We ran r2SCAN+rVV10 on Sr₂RhSbO₆ [P2₁/c] and found that its calculated band gap Eg is 0.85 eV.

We ran r²SCAN on La2MnFeSi4 [Amm2] and found that its calculated band gap Eg is 0.00 eV.

When Ruddlesden-Popper Ba2SnO4 [I4/mmm] is calculated with HSE06, the calculated band gap Eg is 4.45 eV.

We ran PBE on Cs₄KGdTe₄ (cesium potassium gadolinium telluride) [I222] and found that its calculated band gap Eg is 1.30 eV.